First-principles data

We ran BEEF-vdW on rescaled rev-vdW-DF2 geometries on O in place of one Ir atom 2.3 Å below the Al/Ir-terminated IrAl(110) surface (O relaxes off the site) (remark: the same calculation in rev-vdW-DF2 missed its lab check on pure metals; metastable, as the impurity lies over 1 eV lower away from the site) and found that its ΔE for host + H2O(g) → host with O replacing one Ir + H2(g) + Ir(s) is 2.24 eV and its segregation energy E_seg with respect to the same type of site at a depth of 4.4 Å (negative if this site is favoured) is -0.33 eV. We ran r²SCAN with HSE06 band edges on substitutional titanium on the gallium site in CuAu-I Ga0.5Al0.5As (chemically ordered alloy, growth conditions giving the lowest formation energy, Δμ(Ti) = -1.32 eV, Δμ(Ga) = -0.09 eV with respect to elemental Ti and Ga) (remark: the defect may not keep this charge in a larger cell; not checked against measurements) and found that its energy of formation for net charge -2 with the electron chemical potential at the VBM is 5.91 eV.